HSE06//r2SCAN+rVV10 gives the removal of one surface atom as GeBr(g) on Ge(100)-(2×1), with one H on each dimer atom, after replacing 6.3 H per nm² by Br (1.28 nm² cell) (remark: not checked against measurements; an upper bound) an energy of removal at the most favourable site found, using surface ligands where any are needed of 4.50 eV.
r2SCAN+rVV10 predicts that the removal of one surface atom as GeBr4(g) on initially bare rutile GeO2(110) surface at HBr coverage of 3.7 nm⁻² (1.07 nm² supercell) (remark: not checked against measurements; an upper bound; sensitive to the slab's thickness) has an energy of removal at the most favourable site found, using surface ligands where any are needed of 4.87 eV.
r2SCAN+rVV10 predicts that the removal of one surface atom as SiH4(g) on initially bare 4H-SiC(11-20) after adsorption of 29.8 H per nm² (1.07 nm² supercell) (remark: not checked against measurements; a rebuilt layer, which a real surface needn't reach; an upper bound) has an energy of removal at the most favourable site found, using surface ligands where any are needed of 2.41 eV.
RPBE//r2SCAN+rVV10 gives the removal of one surface atom as H2O(g) on α-MoO3(010) (initially bare) at a coverage of 10.8 HCl/nm² (1.29 nm² supercell) (remark: not checked against measurements; a rebuilt layer, which a real surface needn't reach; an upper bound; the slab may be too thin) an energy of removal at the most favourable site found, using surface ligands where any are needed of 0.15 eV.
rev-vdW-DF2//r2SCAN+rVV10 predicts that the removal of one surface atom as NH3(g) on AlN(0001), with three F for every four top Al atoms, after adsorbing 4.0 HF per nm² (1.00 nm² cell) (remark: not checked against measurements; a rebuilt layer, which a real surface needn't reach; an upper bound; the polar slab has an unscreened field) has an energy of removal at the most favourable site found, using surface ligands where any are needed of 2.52 eV.
rev-vdW-DF2//r2SCAN+rVV10 gives the removal of one surface atom as ZrF4(g) on clean ZrN(100) surface after uptake of 4.8 F atoms/nm² (0.84 nm² supercell) (remark: not checked against measurements; an upper bound) an energy of removal at the most favourable site found, using surface ligands where any are needed of 5.13 eV.
rev-vdW-DF2//r2SCAN+rVV10 predicts that the removal of one surface atom as SiF(g) on initially bare Si(111), with adatoms and rest atoms (2×2), after adsorbing 0.7 HF per nm² (1.53 nm² cell) (remark: not checked against measurements; a rebuilt layer, which a real surface needn't reach; an upper bound) has an energy of removal at the most favourable site found, using surface ligands where any are needed of 5.81 eV.
rev-vdW-DF2//r2SCAN+rVV10 gives the removal of one surface atom as IrO2(g) on initially clean Ir(111) after adsorption of 15.7 O atoms per nm² (0.76 nm² supercell) (remark: not checked against measurements; a rebuilt layer, which a real surface needn't reach; an upper bound) an energy of removal at the most favourable site found, using surface ligands where any are needed of 3.49 eV.
rev-vdW-DF2//r2SCAN+rVV10 gives the removal of one surface atom as MgF2(g) on hydroxylated MgO(111), with 13.1 bridging OH per nm², after replacing 9.8 OH per nm² by F (0.92 nm² cell) (remark: not checked against measurements; an upper bound) an energy of removal at the most favourable site found, using surface ligands where any are needed of 6.19 eV.
rev-vdW-DF2//r2SCAN+rVV10 gives the removal of one surface atom as TaH(g) on clean (100) surface of cubic TaN after uptake of 7.8 H atoms/nm² (0.77 nm² supercell) (remark: not checked against measurements; a rebuilt layer, which a real surface needn't reach; an upper bound; r2SCAN+rVV10's magnetism here may be an artefact; the starting surface has a lower form) an energy of removal at the most favourable site found, using surface ligands where any are needed of 8.88 eV.
rev-vdW-DF2//r2SCAN+rVV10 predicts that the removal of one surface atom as SiO(g) on Si0.5Ge0.5(100) p(2×2) buckled-dimer surface with 0.8 O atoms nm⁻² adsorbed on the initially clean surface (1.23 nm² supercell) (remark: not checked against measurements; a rebuilt layer, which a real surface needn't reach; an upper bound; one random arrangement of the alloy) has an energy of removal at the most favourable site found, using surface ligands where any are needed of 3.37 eV.
r2SCAN+rVV10 predicts that the removal of one surface atom as AsCl3(g) on clean In0.5Ga0.5As(110) surface after uptake of 4.1 Cl atoms/nm² (1.46 nm² supercell) (remark: not checked against measurements; a rebuilt layer, which a real surface needn't reach; an upper bound; the alloy is an ordered stand-in) has an energy of removal at the most favourable site found, using surface ligands where any are needed of 3.61 eV.
HSE06//r2SCAN+rVV10 predicts that the removal of one surface atom as CBr4(g) on diamond(100)-(2×1), with one H on each dimer atom, after replacing 11.9 H per nm² by Br (1.01 nm² supercell) (remark: not checked against measurements; a rebuilt layer, which a real surface needn't reach; an upper bound) has an energy of removal at the most favourable site found, using surface ligands where any are needed of 4.01 eV.
RPBE//r2SCAN+rVV10 gives the removal of one surface atom as SrCl2(g) on TiO2-terminated tetragonal SrTiO3(001), initially bare, with 7.4 O per nm² each replaced by 2 Cl (1.21 nm² supercell) (remark: not checked against measurements; a rebuilt layer, which a real surface needn't reach; an upper bound) an energy of removal at the most favourable site found, using surface ligands where any are needed of 1.51 eV.
RPBE//r2SCAN+rVV10 gives the removal of one surface atom as LaF3(g) on hexagonal La2O3(0001) + 7.5 HF/nm² (adsorbed on the bare surface) (1.20 nm² supercell) (remark: not checked against measurements; a rebuilt layer, which a real surface needn't reach; an upper bound) an energy of removal at the most favourable site found, using surface ligands where any are needed of 5.25 eV.
RPBE//r2SCAN+rVV10 predicts that the removal of one surface atom as H2O(g) on α-quartz SiO2(10-10) with 7.6 vicinal silanols per nm², after adsorbing 3.1 HF per nm² (1.31 nm² supercell) (remark: not checked against measurements; an upper bound) has an energy of removal at the most favourable site found, using surface ligands where any are needed of 0.09 eV.
r2SCAN+rVV10 predicts that the removal of one surface atom as RhBr3(g) on initially clean Rh(100) after adsorption of 7.0 Br atoms per nm² (1.15 nm² supercell) (remark: not checked against measurements; an upper bound; its electronic state is in doubt; r2SCAN+rVV10's magnetism here may be an artefact) has an energy of removal at the most favourable site found, using surface ligands where any are needed of 7.23 eV.
r2SCAN+rVV10 gives the removal of one surface atom as AlCl3(g) on hydroxylated α-Al2O3(1-102), with 4.1 terminal OH and 4.1 bridging OH per nm², after replacing 5.8 OH per nm² by Cl (1.22 nm² supercell) (remark: not checked against measurements; a rebuilt layer, which a real surface needn't reach; an upper bound; the starting surface has a lower form) an energy of removal at the most favourable site found, using surface ligands where any are needed of 4.08 eV.
HSE06//r2SCAN+rVV10 predicts that the removal of one surface atom as H2O(g) on HCl-dosed hydroxylated m-ZrO2(-111), 4.5 bridging OH/nm² before dosing and 3.0 HCl/nm² adsorbed (1.33 nm² supercell) (remark: not checked against measurements; a rebuilt layer, which a real surface needn't reach; an upper bound) has an energy of removal at the most favourable site found, using surface ligands where any are needed of 1.07 eV.
RPBE//r2SCAN+rVV10 predicts that the removal of one surface atom as InO(g) on clean InP(110) surface after uptake of 0.7 O atoms/nm² (1.47 nm² supercell) (remark: not checked against measurements; an upper bound; this coverage is unstable against its neighbours, or a lower structure was missed) has an energy of removal at the most favourable site found, using surface ligands where any are needed of 4.57 eV.
rev-vdW-DF2//r2SCAN+rVV10 gives the removal of one surface atom as GaBr3(g) on GaAs(110) (initially clean) + 8.9 HBr(ads) per nm² (1.35 nm² supercell) (remark: not checked against measurements; a rebuilt layer, which a real surface needn't reach; an upper bound) an energy of removal at the most favourable site found, using surface ligands where any are needed of 0.98 eV.
RPBE//r2SCAN+rVV10 predicts that the removal of one surface atom as NF3(g) on formerly bare NbN(100) after exchanging 2.6 N per nm² for F at 3 F per N (0.78 nm² supercell) (remark: not checked against measurements; an upper bound) has an energy of removal at the most favourable site found, using surface ligands where any are needed of 11.35 eV.
RPBE//r2SCAN+rVV10 gives the removal of one surface atom as H2O(g) on rearranged configuration of a-Ta2O5 with surface OH after HCl adsorption at 1.6 molecules/nm² (1.27 nm² supercell) (remark: not checked against measurements; an upper bound; one patch of a glass that a learned potential made; the starting surface has a lower form) an energy of removal at the most favourable site found, using surface ligands where any are needed of 0.39 eV.
r2SCAN+rVV10 gives the removal of one surface atom as Au(g) on initially bare Au(100), after adsorbing 5.9 F per nm² (1.34 nm² cell) (remark: not checked against measurements; an upper bound) an energy of removal at the most favourable site found, using surface ligands where any are needed of 4.10 eV.